First-principles data

At the DD-RSH-CAM level, C on Zn's site in MgZnO2 (space group Pmc21) (an ordered alloy) (remark: this charge state isn't settled) shows a distance from the C atom to its nearest neighbour, O (charge +2) of 1.41 Å, a displacement of the C atom from the lattice site (charge +2) of 0.04 Å, a distance from the C atom to its nearest neighbour, O (charge 0) of 1.27 Å and a displacement of the C atom from the lattice site (charge 0) of 1.43 Å.